First-principles data

Within optB88-vdW on rev-vdW-DF2 geometries, an ordered monolayer of the carboxylic acid C12H24O3 (R-COOH → RCOO* + ½ H2, R = 11-hydroxyundecyl) on bare Ir(111) surface (4.49 molecules per nm², 2 per cell) (remark: not checked against measurements; a thicker slab probably binds a little more strongly) is found to have a SAM formation energy per molecule vs the unfunctionalized surface and gas-phase precursor (negative if exothermic) of -2.15 eV.